DFT results

DFT-r2SCAN gives Y2AgIn3 (Pmm2) (remark: metallic, and in good metals electrons carry most of the heat) a bulk over shear modulus of 1.68, a longitudinal sound speed of 4.16 km/s, a transverse sound speed of 2.40 km/s, a mean sound speed of 2.66 km/s, a Debye temperature of 273 K and a minimum lattice thermal conductivity of 0.59 W/(m K).

DFT-r2SCAN gives Sr3Co4Si4 (I-43m) (remark: metallic, and in good metals electrons carry most of the heat) a bulk over shear modulus of 1.35, a longitudinal sound speed of 5.26 km/s, a transverse sound speed of 3.21 km/s, a mean sound speed of 3.55 km/s, a Debye temperature of 404 K and a minimum lattice thermal conductivity of 0.95 W/(m K).

DFT-r2SCAN gives Zr2Cu2Zn15 (R-3m) (remark: metallic, and in good metals electrons carry most of the heat) a bulk over shear modulus of 1.74, a longitudinal sound speed of 5.12 km/s, a transverse sound speed of 2.92 km/s, a mean sound speed of 3.25 km/s, a Debye temperature of 397 K and a minimum lattice thermal conductivity of 1.0 W/(m K).

DFT-r2SCAN gives Zr4Ru5Ga (P4/mmm) (remark: metallic, and in good metals electrons carry most of the heat) a bulk over shear modulus of 2.15, a longitudinal sound speed of 5.80 km/s, a transverse sound speed of 3.11 km/s, a mean sound speed of 3.47 km/s, a Debye temperature of 405 K and a minimum lattice thermal conductivity of 1.0 W/(m K).

DFT-r2SCAN predicts that TiMn4Sn (F-43m) (remark: metallic, and in good metals electrons carry most of the heat) has a bulk over shear modulus of 0.91, a longitudinal sound speed of 4.37 km/s, a transverse sound speed of 2.91 km/s, a mean sound speed of 3.19 km/s, a Debye temperature of 388 K and a minimum lattice thermal conductivity of 0.95 W/(m K).

DFT-r2SCAN gives Hf13S24 (P-1) (remark: metallic, and in good metals electrons carry most of the heat) a bulk over shear modulus of 1.38, a longitudinal sound speed of 3.73 km/s, a transverse sound speed of 2.26 km/s, a mean sound speed of 2.50 km/s, a Debye temperature of 265 K and a minimum lattice thermal conductivity of 0.58 W/(m K).

r2SCAN+rVV10 predicts that La3As2Se (Immm) (remark: metallic, and in good metals electrons carry most of the heat) has a bulk over shear modulus of 1.69, a longitudinal sound speed of 4.62 km/s, a transverse sound speed of 2.65 km/s, a mean sound speed of 2.95 km/s, a Debye temperature of 286 K and a minimum lattice thermal conductivity of 0.59 W/(m K).

r2SCAN+rVV10 predicts that FeC6H2O4N2·2H2O (P-1) has a bulk over shear modulus of 2.05, a longitudinal sound speed of 4.98 km/s, a transverse sound speed of 2.71 km/s, a mean sound speed of 3.02 km/s, a Debye temperature of 431 K and a minimum lattice thermal conductivity of 1.3 W/(m K).

DFT-r2SCAN predicts that LaAsO4 (I41/a) has a bulk over shear modulus of 2.65, a longitudinal sound speed of 5.99 km/s, a transverse sound speed of 3.00 km/s, a mean sound speed of 3.36 km/s, a Debye temperature of 422 K and a minimum lattice thermal conductivity of 1.2 W/(m K).

DFT-r2SCAN predicts that FeRhGe (P4/nmm) (remark: metallic, and in good metals electrons carry most of the heat) has a bulk over shear modulus of 2.97, a longitudinal sound speed of 5.38 km/s, a transverse sound speed of 2.59 km/s, a mean sound speed of 2.91 km/s, a Debye temperature of 363 K and a minimum lattice thermal conductivity of 1.0 W/(m K).

DFT-r2SCAN predicts that Sc2Al (P63/mmc) (remark: metallic, and in good metals electrons carry most of the heat) has a bulk over shear modulus of 1.45, a longitudinal sound speed of 6.82 km/s, a transverse sound speed of 4.09 km/s, a mean sound speed of 4.52 km/s, a Debye temperature of 486 K and a minimum lattice thermal conductivity of 1.1 W/(m K).

DFT-r2SCAN gives La4Co3RuSi4 (P-4m2) (remark: metallic, and in good metals electrons carry most of the heat) a bulk over shear modulus of 1.44, a longitudinal sound speed of 4.04 km/s, a transverse sound speed of 2.43 km/s, a mean sound speed of 2.69 km/s, a Debye temperature of 292 K and a minimum lattice thermal conductivity of 0.66 W/(m K).